bilayer of MoSSe (Se-Mo-S from the bottom) on WSe2 in AbA AcA stacking, stacking notation starts at the bottom, capitals mark anions, common in-plane lattice imposed on the layers
functional: optB86b-vdW
remark: not checked against measurements
electrostatic potential offset between vacuum plateaus (top minus bottom): -757.3 mV

bilayer of α-In2Se3 (fourfold side down) in AbBcA AcCbA stacking, bottom-up stacking notation, uppercase anions
functional: HSE06-D3(BJ) on r²SCAN+rVV10 geometries
remark: not checked against measurements; a layer's own planes slip at some shifts, so it may keep its form only by symmetry
electrostatic potential offset between vacuum plateaus (top minus bottom): -2783.8 mV